DFT results

- β-thallium indium disulfide(001) surface: r2SCAN+rVV10 VBM depth below vacuum 6.04 eV
- Cs₂InBr₃F₂ [P4/mmm]: r2SCAN+rVV10 cell volume per atom 30.1 Å^3/atom